Computed values

- SrIrO$_{3}$/t-PbZr$_{0.5}$Ti$_{0.5}$O$_{3}$ (P4mm)/SrIrO$_{3}$ (001) junction with IrO$_{2}$-terminated electrodes at zero bias (short circuit), 17 cation planes thick, ending in PbO, ordered alloy, cubic perovskite SrIrO3 strained to fit the film, abrupt single-domain model, at the interface that the polarization points toward: r2SCAN+rVV10 (remark: not checked against measurements) areal density of contacts from the film's Pb to the electrode's Ir 25.2 per nm², shortest length of contacts from the film's Pb to the electrode's Ir 3.31 Å, mean length of contacts from the film's Pb to the electrode's Ir 3.31 Å, areal density of contacts from the film's Pb to the electrode's Sr 6.3 per nm², shortest length of contacts from the film's Pb to the electrode's Sr 3.88 Å, mean length of contacts from the film's Pb to the electrode's Sr 3.88 Å